crystal; space group; case; method; remark; result
tetragonal Cu2F2SSeSr2; P4mm; -; PBEsol; -; me* 0.28 m₀
monoclinic AuHf4Pt3; Pm; Pd incorporated on the Au sublattice, 1 in 4; r2SCAN; -; substitutional energy -0.3 eV
TaAsTe; Immm; (001) surface, 19.3 Å film; HSE06; doubtful: it includes the strain energy of another functional's geometry; γ_surf 1.3 J m⁻²
W3RhB3; Cmcm; S substituting for B (next to 2 B), 1 in 18; r2SCAN+SOC; -; substitutional energy 4.2 eV
rhombohedral S4Se3Zn7; R3m; Te incorporated on the Se sublattice (site 1 of 3), 1 in 9; r2SCAN; -; substitutional energy 0.9 eV
monoclinic GaIn6Se3Te4; Cm; neutral In monovacancy (site 5 of 6), 42-atom cell; PBEsol; -; mean density of states in a window of roughly ±0.4 eV centred on EF 0.378 states/eV per atom
tetragonal AtFPb; P4/nmm; -; MGGAC; -; hole effective mass (harmonic mean over directions) 0.765 m₀
rhombohedral IrSnSrZn; R3m; -; PBEsol; -; elastic-constant Debye temperature TD 217.3 K
trigonal Co3Cu5Ni2; P3m1; -; HSE06; -; "mean density of states in a window of roughly ±0.4 eV centred on EF 0.404 states/eV per atom; spin polarization near the Fermi level -43.81 %; highest spin magnetic moment among all atomic sites 2.130 Bohr magnetons"
orthorhombic Pd4Sb4Sr3; Immm; neutral Sr interstitial, 33-atom cell; r2SCAN; -; mean density of states in a window of roughly ±0.4 eV centred on EF 0.414 states/eV per atom
In3BAs2Sb2; Cm; (010) surface, 10.5 Å film; HISS+SOC; -; theoretical Eg^dir 1.349 eV
trigonal Ge2MgSrZn2; P-3m1; -; PET-OMat-S (machine-learned potential); -; "Voigt–Reuss–Hill shear modulus 12.72 GPa; VRH-averaged elastic modulus E 34.68 GPa; elastic tensor component C11 91.57 GPa; elastic tensor component C12 34.14 GPa; elastic tensor component C13 35.12 GPa; elastic tensor component C33 37.11 GPa"
triclinic Br5ClKMgSb; P1; -; PBEsol; -; "speed of sound (shear waves, polycrystal) 1.267 km/s; elastic-constant Debye temperature TD 131.3 K"
V6FeIr; Pm-3; Co substituting for Fe, 1 in 4; r2SCAN; -; "cell length a 4.692 Å; average distance from the dopant site to its 12 nearest neighbors 2.621 Å; relative change in volume per atom 0.023 %"
TaAgS2; P63/mmc; neutral Ag vacancy, 32-atom cell; r2SCAN; -; theoretical energy separation between the highest filled and lowest empty states 0.000 eV
CsCl-type AlIr; -; -; r2SCAN; -; mean density of states in a window of roughly ±0.4 eV centred on EF 0.320 states/eV per atom
monoclinic F3GeK; P21/m; neutral K interstitial, 30-atom cell, from the pure elements; vdW-DF-C09; doubtful: it includes the strain energy of another functional's geometry; formation energy E_f -0.3 eV
cubic AsBaCu; P213; neutral Ba interstitial, 24-atom cell; r2SCAN; -; maximum displacement of a host atom from its unrelaxed position 1.815 Å
MnCo3Ga2; P4/mmm; -; LDA; -; magnetization M 0.7 μB per atom
hexagonal Hf3In3Pd2; P-62m; -; AM05; doubtful: it includes the strain energy of another functional's geometry; ΔEf -0.5 eV/atom
Sc3AlN4; Pmmm; Pb substituting for Sc (site 2 of 2), 1 in 12; r2SCAN; -; "cell length a 3.114 Å; lattice parameter b 4.464 Å; unit-cell edge length c 6.236 Å; average distance from the dopant site to its 6 nearest neighbors 2.263 Å; relative change in volume per atom 1.501 %"
orthorhombic Ag5Cu2FePd; Fmm2; -; PBEsol+DMFT; -; "largest long-lived d-shell local moment in the paramagnetic state 2.731 Bohr magnetons; highest instantaneous on-site magnetic moment of the d electrons 2.827 Bohr magnetons"
tetragonal AlNb5W4; P4/mmm; (101)-oriented surface, 12.7 Å film; BEEF-vdW; -; vacuum work function 4.1 eV
monoclinic Co6FeGa3; P21/m; (010)-oriented surface, 8.0 Å film; vdW-DF-cx; -; magnetization M 1.0 μB per atom